Simulation summary

Compound  Space group  System  Method  Density of states within about 0.2 eV of the Fermi energy [states/eV per atom]
δ-NTa  Fm-3m, No. 225  -  PBEsol  0.411
trigonal CoPtRuSi<sub>6</sub>  P3m1, No. 156  +1.5% shear deformation between [1-100] and [0001]  PBE  0.382